| Formula | Symmetry | Functional | Remark | E_f [eV/atom] |
|---|---|---|---|---|
| MgCu₂S₂ | P3̄m1 | HSE06 | - | -0.79 |
| BaAuCdGe₂ | I4̄m2 | PET-OMat-S (machine-learned potential) | - | -0.45 |
| ScSbSe | I4/mmm | LDA | - | -1.07 |
| ordered AlP₀.₇₅Sb₀.₂₅ | P3m1 | HSE06 | - | -0.55 |
| MoSnO₄ | P2₁3 | PBEsol | - | -1.80 |
| Nb₃V₂Cr | Cmmm | PET-OMat-S (machine-learned potential) | - | 0.06 |
| MgHfO3 | Cmcm | LAK | doubtful: it includes the strain energy of another functional's geometry | -3.37 |
| titanium tritelluride | P2₁/m | rVV10 | - | -0.44 |
| Ga2AsSb | Pmn21 | SCAN | - | -0.24 |
| Na2ZnGeSeS3 | Cm | r2SCAN | - | -0.92 |
| In2SSe2 | Imm2 | LDA | doubtful: it includes the strain energy of another functional's geometry | -0.50 |
| SbB3N4 | P-4m2 | BLYP | doubtful: it includes the strain energy of another functional's geometry | -0.42 |